Calculated properties

Compound; Space group; Method; Remark; Energy of mixing from RuAl2 and RuGa2 in the Fddd structure [meV/atom]
orthorhombic GaAlRu; Fdd2; WC; doubtful: it includes the strain energy of another functional's geometry; -21.01